When Ba_C in diamond (C) (at the chemical-potential limit giving the lowest formation energy, Δμ(Ba) = -1 eV, Δμ(C) = 0.12 eV (elemental references)) is calculated with r2SCAN with HSE06 band edges (remark: not converged with the cell's size; an unsure finite-size correction; not checked against measurements), the defect formation energy of the +3 charge state for EF at the valence band edge is 22.70 eV and the defect formation energy of the +2 charge state for EF at the valence band edge is 22.11 eV.

When P_i in B1 MgO (growth conditions chosen to minimise the dopant's formation energy, P chemical potential 0 eV referenced to the element) is calculated with r2SCAN with HSE06 band edges (remark: a lower state may be missing; not checked against measurements), the defect formation energy of the +2 charge state for EF at the valence band edge is 3.58 eV, the defect formation energy of the 0 charge state for EF at the valence band edge is 10.26 eV and the defect formation energy of the -1 charge state for EF at the valence band edge is 14.27 eV.

When Hf_Al in CuAu-ordered GaAlAs2 (P-4m2) (chemically ordered alloy, growth conditions giving the lowest formation energy, Δμ(Hf) = -2.08 eV, Δμ(Al) = -1.03 eV with respect to elemental Hf and Al) is calculated with r2SCAN with HSE06 band edges (remark: not checked against measurements), the defect formation energy of the +1 charge state for EF at the valence band edge is 1.04 eV, the defect formation energy of the 0 charge state for EF at the valence band edge is 2.48 eV, the defect formation energy of the -2 charge state for EF at the valence band edge is 6.97 eV and the ΔHf (EF = E_VBM + Eg/2) is 1.96 eV.

We ran r2SCAN+rVV10 with HSE06 band edges on Zr_Ge in Ge4Se3S (P-1) (an ordered alloy, on the 2i site with 1 S + 2 Se neighbours at a mean 2.53 Å, in the growth that favours it most, with chemical potentials relative to the elements of -4.2 eV for Zr and 0 eV for Ge) (remark: a lower state may be missing; not checked against measurements) and found that its defect formation energy of the +2 charge state for EF at the valence band edge is 1.14 eV, its defect formation energy of the +1 charge state for EF at the valence band edge is 1.70 eV, its defect formation energy of the 0 charge state for EF at the valence band edge is 2.81 eV and its ΔHf (EF = E_VBM + Eg/2) is 2.43 eV.

We ran HSE06 on Mo_i in InAl7N8 (Cm) (ordered alloy, chemical potentials referenced to the elemental phases) (remark: a lower state may be missing; a hybrid suits this metal reservoir poorly; not checked against measurements) and found that its defect formation energy of the 0 charge state for EF at the valence band edge is 8.76 eV.

When Ba_Hf in o-HfO2 (Pca21) (at the chemical-potential limit giving the lowest formation energy, Δμ(Ba) = -5.8 eV, Δμ(Hf) = -9.15 eV (elemental references)) is calculated with r2SCAN with HSE06 band edges + a polaron self-interaction correction (remark: not converged with the cell's size; not checked against measurements), the defect formation energy of the -1 charge state for EF at the valence band edge is 6.89 eV.

When Ce_In in bixbyite In2O3 (Ia-3) (24d Wyckoff site, 6 O neighbors at an average of 2.19 Å, most favourable growth conditions, Δμ_Ce = -5.03 eV and Δμ_In = -0.02 eV relative to the elemental phases) is calculated with r2SCAN with HSE06 band edges + a polaron self-interaction correction (remark: not checked against measurements), the defect formation energy of the 0 charge state for EF at the valence band edge is 0.09 eV.

When In_Mo in 2H-MoS2 (at the chemical-potential limit giving the lowest formation energy, Δμ(In) = -1.93 eV, Δμ(Mo) = -2.97 eV (elemental references)) is calculated with r2SCAN+rVV10 with HSE06 band edges (remark: not checked against measurements), the defect formation energy of the +1 charge state for EF at the valence band edge is 4.34 eV, the defect formation energy of the -2 charge state for EF at the valence band edge is 5.58 eV and the defect formation energy of the -3 charge state for EF at the valence band edge is 7.12 eV.

When Au_Si in β-Si3N4 (P63/m) (Δμi = 0 for all elements, relative to the elemental phases) is calculated with HSE06 (remark: not checked against measurements), the defect formation energy of the -3 charge state for EF at the valence band edge is 18.08 eV.

When interstitial P in ferroelectric LiTaO3 (R3c) (in the growth that favours it most, with chemical potentials relative to the elements of -0.16 eV for P) is calculated with r2SCAN with HSE06 band edges (remark: a lower state may be missing; not checked against measurements), the defect formation energy of the -3 charge state for EF at the valence band edge is 18.61 eV.

When Fe on Ti's site in tetragonal PbTiO3 (P4mm) (in the growth that favours it most, with chemical potentials relative to the elements of -2.59 eV for Fe and -8.05 eV for Ti) is calculated with r2SCAN with HSE06 band edges (remark: not checked against measurements), the defect formation energy of the +1 charge state for EF at the valence band edge is 0.60 eV, the defect formation energy of the 0 charge state for EF at the valence band edge is 1.05 eV, the defect formation energy of the -1 charge state for EF at the valence band edge is 1.36 eV, the defect formation energy of the -2 charge state for EF at the valence band edge is 3.76 eV and the ΔHf (EF = E_VBM + Eg/2) is -0.17 eV.

We ran r2SCAN with HSE06 band edges on Ga_Y in bixbyite Y2O3 (Wyckoff site 8a, coordination number 6 with O ligands, mean distance 2.28 Å, optimal growth conditions for this dopant, elemental-referenced chemical potentials -3.83 eV (Ga) and -8.04 eV (Y)) (remark: not checked against measurements) and found that its defect formation energy of the +3 charge state for EF at the valence band edge is -0.05 eV, its defect formation energy of the 0 charge state for EF at the valence band edge is 1.50 eV, its defect formation energy of the -1 charge state for EF at the valence band edge is 6.57 eV, its defect formation energy of the -2 charge state for EF at the valence band edge is 10.87 eV and its ΔHf (EF = E_VBM + Eg/2) is 1.50 eV.

When C_i in cubic InAs (F-43m) (growth conditions chosen to minimise the dopant's formation energy, C chemical potential 0 eV referenced to the element) is calculated with r2SCAN+rVV10 with HSE06 band edges (remark: a lower state may be missing; not checked against measurements), the defect formation energy of the +3 charge state for EF at the valence band edge is 5.40 eV, the defect formation energy of the +2 charge state for EF at the valence band edge is 4.55 eV, the defect formation energy of the +1 charge state for EF at the valence band edge is 4.49 eV and the ΔHf (EF = E_VBM + Eg/2) is 4.70 eV.

When Si on O's site in Pb2ZrTiO6 (R3m) (on the 9b site with 1 Ti + 1 Zr neighbours at a mean 2.05 Å, in the growth that favours it most, with chemical potentials relative to the elements of -4.39 eV for Si and -2.49 eV for O) is calculated with r2SCAN with HSE06 band edges (remark: not checked against measurements), the defect formation energy of the -2 charge state for EF at the valence band edge is 15.56 eV.

We ran r2SCAN+rVV10 with HSE06 band edges on Mo_i in monoclinic As2Se3 (growth conditions chosen to minimise the dopant's formation energy, Mo chemical potential -1.8 eV referenced to the element) (remark: a lower state may be missing; an unsure finite-size correction; not checked against measurements) and found that its defect formation energy of the +4 charge state for EF at the valence band edge is 1.27 eV.

When C_i in cristobalite-like GeSe2 (I-42d) (growth conditions chosen to minimise the dopant's formation energy, C chemical potential 0 eV referenced to the element) is calculated with r2SCAN+rVV10 with HSE06 band edges (remark: a lower state may be missing; not checked against measurements), the defect formation energy of the +2 charge state for EF at the valence band edge is 2.30 eV, the defect formation energy of the +1 charge state for EF at the valence band edge is 2.53 eV, the defect formation energy of the 0 charge state for EF at the valence band edge is 2.97 eV, the defect formation energy of the -1 charge state for EF at the valence band edge is 4.82 eV, the defect formation energy of the -2 charge state for EF at the valence band edge is 6.92 eV and the ΔHf (EF = E_VBM + Eg/2) is 2.97 eV.

When Ar_i in ZrO2 (Pca21) (growth conditions chosen to minimise the dopant's formation energy, Ar chemical potential 0 eV referenced to the element) is calculated with r2SCAN with HSE06 band edges (remark: a lower state may be missing; the guest may have taken a host atom's site; not checked against measurements), the defect formation energy of the +3 charge state for EF at the valence band edge is 2.93 eV and the defect formation energy of the +2 charge state for EF at the valence band edge is 3.53 eV.

We ran r2SCAN+rVV10 with HSE06 band edges on Ag_i in zinc-blende InP (growth conditions chosen to minimise the dopant's formation energy, Ag chemical potential 0 eV referenced to the element) (remark: a lower state may be missing; not checked against measurements) and found that its defect formation energy of the +1 charge state for EF at the valence band edge is 0.57 eV and its ΔHf (EF = E_VBM + Eg/2) is 1.28 eV.

We ran r2SCAN+rVV10 with HSE06 band edges on Zn_i in wurtzite CdS (growth conditions chosen to minimise the dopant's formation energy, Zn chemical potential -0.38 eV referenced to the element) (remark: a lower state may be missing; not checked against measurements) and found that its defect formation energy of the +2 charge state for EF at the valence band edge is -1.24 eV and its defect formation energy of the 0 charge state for EF at the valence band edge is 2.43 eV.

When Br_C in 3C-SiC (F-43m) (at the chemical-potential limit giving the lowest formation energy, Δμ(Br) = -1.15 eV, Δμ(C) = -0.59 eV (elemental references)) is calculated with r2SCAN with HSE06 band edges (remark: not converged with the cell's size; not checked against measurements), the defect formation energy of the +2 charge state for EF at the valence band edge is 3.55 eV and the defect formation energy of the +1 charge state for EF at the valence band edge is 5.33 eV.

We ran r2SCAN with HSE06 band edges on H_As in zinc-blende AlAs (F-43m) (at the chemical-potential limit giving the lowest formation energy, Δμ(H) = -0.71 eV, Δμ(As) = -1.25 eV (elemental references)) (remark: not checked against measurements) and found that its defect formation energy of the +2 charge state for EF at the valence band edge is 1.53 eV, its defect formation energy of the +1 charge state for EF at the valence band edge is 2.52 eV, its defect formation energy of the 0 charge state for EF at the valence band edge is 3.35 eV, its defect formation energy of the -1 charge state for EF at the valence band edge is 5.07 eV, its defect formation energy of the -2 charge state for EF at the valence band edge is 7.02 eV and its ΔHf (EF = E_VBM + Eg/2) is 3.35 eV.

We ran r2SCAN with HSE06 band edges on Sn on Ta's site in Ta3N5 (Cmcm) (on the 8f site with 6 N neighbours at a mean 2.09 Å, with chemical potentials relative to the elements of 0 eV for Sn and -1.68 eV for Ta) (remark: not checked against measurements) and found that its defect formation energy of the +3 charge state for EF at the valence band edge is 2.88 eV, its defect formation energy of the +2 charge state for EF at the valence band edge is 3.78 eV, its defect formation energy of the -1 charge state for EF at the valence band edge is 4.71 eV and its ΔHf (EF = E_VBM + Eg/2) is 3.58 eV.

We ran r2SCAN with HSE06 band edges + a hydrogenic model with r2SCAN's band mass on P_Ge in GeSi3 (P-4m2) (chemically ordered alloy, growth conditions giving the lowest formation energy, Δμ(P) = -0.36 eV, Δμ(Ge) = 0 eV with respect to elemental P and Ge) (remark: not checked against measurements) and found that its defect formation energy of the 0 charge state for EF at the valence band edge is 0.70 eV.

We ran r2SCAN with HSE06 band edges on Al on Sn's site in rutile SnO2 (P42/mnm) (in the growth that favours it most, with chemical potentials relative to the elements of -6.62 eV for Al and -3.41 eV for Sn) (remark: not checked against measurements) and found that its defect formation energy of the +1 charge state for EF at the valence band edge is 2.17 eV, its defect formation energy of the 0 charge state for EF at the valence band edge is 2.19 eV, its defect formation energy of the -1 charge state for EF at the valence band edge is 3.32 eV and its ΔHf (EF = E_VBM + Eg/2) is 1.89 eV.